Calculated properties

crystal	space group	theory	calculated bandgap energy [eV]
Ca4PSbO	I4mm	HSE06@PBE	2.01